## gas-phase dissociative ionization e⁻ + Hdmap → CH2NMe2⁺ + CH3CHOH + 2 e⁻, parent molecule: 1-dimethylamino-2-propanol
r2SCAN-D4//ωB97X-D3(BJ) results
thermochemical threshold energy at 0 K: 8.67 eV

## gas-phase dissociative ionization e⁻ + B(OiPr)2 → B(OiPr)⁺ + OiPr + 2 e⁻
ωB97M-V//ωB97X-D3(BJ) results
remark: not checked against measurements
thermochemical threshold energy at 0 K: 12.16 eV

## gas-phase dissociative electron attachment e⁻ + Mo(NtBu)Me → MoMe⁻ + NtBu
B2GP-PLYP-D3(BJ)//ωB97X-D3(BJ) results
remark: not checked against measurements; spin-contaminated
thermochemical threshold energy at 0 K: 4.00 eV

## gas-phase dissociative electron attachment e⁻ + SiF3(acac) → SiF3⁻ + acac, acac: acetylacetonato
PBE0-D3(BJ)//ωB97X-D3(BJ) results
remark: not checked against measurements
thermochemical threshold energy at 0 K: 2.32 eV